DFT results

harmonic transition-state theory on rev-vdW-DF2 gives the TaF$_5$* → TaF$_4$* + F* step on Al-terminated Al$_3$Ta(110) at a CH$_3$ precoverage of 7.2 nm⁻² (1.4 nm² of surface per periodic cell) (remark: this method missed its lab check on clean surfaces' barriers; an adsorbed state may be short-lived; the layer has a lower arrangement that the search missed; the saddle has no imaginary mode on a rigid slab; the layer rearranges into a lower form than its reference; may be too fast, as any rise to the separated fragments isn't counted) a log10 of the forward rate constant in s⁻¹ (200 °C) of 9.5, a log10 of the forward rate constant in s⁻¹ (300 °C) of 10.1 and a log10 of the forward rate constant in s⁻¹ (400 °C) of 10.5.
harmonic transition-state theory on RPBE//rev-vdW-DF2 predicts that the reaction CHC(O)O* → CHCO* + O* on Ir(100) (remark: no saddle was found on the path) has a log10 of the forward rate constant in s⁻¹ (200 °C) of 8.7, a log10 of the forward rate constant in s⁻¹ (300 °C) of 9.8, a log10 of the forward rate constant in s⁻¹ (400 °C) of 10.6 and a log10 of the backward rate constant in s⁻¹ (300 °C, per site at unit coverages) of 9.7.
harmonic transition-state theory on r2SCAN+rVV10//rev-vdW-DF2 gives the bond scission of adsorbed POF$_3$ that gives PF$_2$O* and F* on rhodium (100) (remark: the same calculation in rev-vdW-DF2 missed its lab check on barriers) a log10 of the forward rate constant in s⁻¹ (200 °C) of 11.1, a log10 of the forward rate constant in s⁻¹ (300 °C) of 11.5, a log10 of the forward rate constant in s⁻¹ (400 °C) of 11.7, a log10 of the backward rate constant in s⁻¹ (300 °C, per site at unit coverages) of 3.2 and a log10 of the reaction probability per collision from the gas (300 °C) of 0.0.
harmonic transition-state theory on rev-vdW-DF2 gives the bond-breaking step H$_2$O* → OH* + H* on chlorine-precovered ruthenium (0001), 6.9 Cl nm⁻² (1.02 nm² of surface per periodic cell) (remark: this method missed its lab check on clean surfaces' barriers) a log10 of the forward rate constant in s⁻¹ (200 °C) of 1.5, a log10 of the forward rate constant in s⁻¹ (300 °C) of 3.6, a log10 of the forward rate constant in s⁻¹ (400 °C) of 5.1, a log10 of the backward rate constant in s⁻¹ (300 °C, per site at unit coverages) of 8.3 and a log10 of the reaction probability per collision from the gas (300 °C, if the layer doesn't block it) of -7.2.
harmonic transition-state theory on rev-vdW-DF2 predicts that HCOOH* → COOH* + H* on Mo(110) precovered with 3.6 PF$_3$/nm² (1.12 nm² of surface per periodic cell) (remark: this method missed its lab check on clean surfaces' barriers) has a log10 of the forward rate constant in s⁻¹ (200 °C) of 10.4, a log10 of the forward rate constant in s⁻¹ (300 °C) of 11.0, a log10 of the forward rate constant in s⁻¹ (400 °C) of 11.5 and a log10 of the backward rate constant in s⁻¹ (300 °C, per site at unit coverages) of 5.7.
harmonic transition-state theory on rev-vdW-DF2 gives the reaction Ni(CH$_2$CHCH)* → Ni* + CH$_2$CHCH* on Al/Ni-terminated NiAl(110) precovered with 6.4 Al(CH$_3$) per nm² (0.94 nm² of surface per periodic cell) (remark: this method missed its lab check on clean surfaces' barriers; the layer rearranges into a higher form than its reference, and a lower one may exist; an adsorbed state may be short-lived) a log10 of the forward rate constant in s⁻¹ (200 °C) of 7.5, a log10 of the forward rate constant in s⁻¹ (300 °C) of 8.5, a log10 of the forward rate constant in s⁻¹ (400 °C) of 9.2 and a log10 of the backward rate constant in s⁻¹ (300 °C, per site at unit coverages) of 8.1.
harmonic transition-state theory on RPBE//rev-vdW-DF2 predicts that the reaction AlH(CH3)2* → Al(CH3)2* + H* on Al-terminated RuAl(100) precovered with 2.5 (EtCp) per nm² (1.61 nm² cell) (remark: the layer rearranges into a higher form than its reference, and a lower one may exist; the search may have missed a lower arrangement of the layer; the reactant is unbound in this method, so this means little) has a log10 of the forward rate constant in s⁻¹ (200 °C) of -3.2, a log10 of the forward rate constant in s⁻¹ (300 °C) of -0.3 and a log10 of the forward rate constant in s⁻¹ (400 °C) of 1.8.
harmonic transition-state theory on optB88-vdW//rev-vdW-DF2 predicts that the reaction C2H5* → CH3CH* + H* on Al/Cu-terminated η2-CuAl(001) (axes b < c < a) (remark: the same calculation in rev-vdW-DF2 missed its lab check on barriers) has a log10 of the forward rate constant in s⁻¹ (200 °C) of -4.5, a log10 of the forward rate constant in s⁻¹ (300 °C) of -1.5, a log10 of the forward rate constant in s⁻¹ (400 °C) of 0.6 and a log10 of the backward rate constant in s⁻¹ (300 °C, per site at unit coverages) of 1.8.